Computed values

crystal & symmetry & theory & strongest infrared line [cm-1] & strongest infrared line's intensity [km/mol] & total infrared intensity [km/mol] & highest polar longitudinal frequency [cm-1] \\
\hline
Ag2AlBSe4 & I-4 & r2SCAN & 537 & 852 & 2262 & 554 \\
CaSbF5 & Cc & r2SCAN & 363 & 483 & 2345 & 557 \\